Calculated properties

DFT (PBEsol) run on KSbO3 (Pm-3m), at 2 GPa finished: density = 5.575 g/cm^3, average nearest-neighbor distance ⟨d_NN⟩ = 2.145 Å, mean distance between the antimony site and the 6 closest atoms = 1.981 Å